First-principles data

When an Al-on-Nb substitution in NbAu2 (P6/mmm) (site fraction 1/9) is calculated with DFT-r2SCAN, the density of states within about 0.4 eV of the Fermi level is 0.430 states/eV per atom.
We ran PET-MAD-S 1.6 (machine-learned potential) on a Pt-on-Cu substitution in SrCu2Si2 (I4/mmm) (site fraction 1/10) and found that its substitution energy is -1.43 eV.
We ran PET-OMat-S (machine-learned potential) on B substituting for C in Hf6C (P-31m) (1 in 4) and found that its substitution energy is 1.49 eV.
We ran DFT-HSE06 on Y2PdGa(110) surface (Fm-3m) (7.4-Å-thick slab) and found that its density of states within about 0.2 eV of the Fermi level is 0.534 states/eV per atom.
We ran DFT-PBEsol on CoNi7 (Fm-3m) and found that its density of states within about 0.4 eV of the Fermi level is 1.434 states/eV per atom, its spin polarisation near the Fermi level is -68.84 %, its largest spin moment on one atom is 1.682 μB and its energy of mixing from Ni and Co in the Fm-3m structure is 4.743 meV/atom.
We ran HSE12s on an Y-on-Ta substitution (site 2 of 2) in tantalum triselenide (TaSe3) (P21/m) (site fraction 1/8) and found that its density of states within about 0.4 eV of the Fermi level is 0.098 states/eV per atom.
When Ca4MgTe3S2 (Imm2) is calculated with SevenNet-0 (machine-learned potential) (remark: doubtful: the cell and its end members may not have kept one structure), the energy of mixing from Ca4MgS5 and Ca4MgTe5 in the Immm structure is 52.49 meV/atom.
We ran r2SCAN+D3(BJ)-ATM on a Sb-on-Sn substitution (site 1 of 2) in NaLiSn2Br6 (R3) (site fraction 1/6) and found that its net spin moment of the cell is 1 μB and its largest spin moment on one atom is 0.435 μB.
When F substituting for O (site 7 of 8) in LaCuW2O8 (P-1) (1 in 16) is calculated with DD-RSH-CAM, the calculated widest gap near the Fermi level is 2.841 eV, the calculated gap between filled and empty levels is 2.841 eV, the net spin moment of the cell is 1 μB and the largest spin moment on one atom is 0.448 μB.
We ran GW (G0W0@PBE) on ordered HgSe0.5Te0.5(100) surface (Pmn21) (13.4-Å-thick slab) and found that its calculated band gap is 0.81 eV.
We ran MVS on a nanosheet of SbBO3 (P-1) (4L) and found that its electron affinity is 2.57 eV.
We ran DFT-HSE06 on Zr3Ti3GeSi2(10-10) surface (P-62m) (6.1-Å-thick slab) and found that its density of states within about 0.2 eV of the Fermi level is 0.944 states/eV per atom.
We ran DFT-PBEsol on CaRhSb2 (P4/nmm) and found that its lowest optical phonon at the zone centre (negative if imaginary) is 53.99 cm⁻¹.
When an In-on-Zn substitution in LaPd4ZnAl2 (R-3m) (site fraction 1/4) is calculated with DFT-PBEsol, the substitution energy is 0.66 eV.
We ran HSE12s on Sr2ScPd7P3 (I-4m2) and found that its density of states within about 0.4 eV of the Fermi level is 0.323 states/eV per atom.
We ran r2SCAN+D3(BJ)-ATM on the neutral O vacancy (site 3 of 3) in alpha-BiSeO3Cl (24 atoms per supercell) and found that its calculated widest gap near the Fermi level is 2.437 eV and its calculated gap between filled and empty levels is 2.437 eV.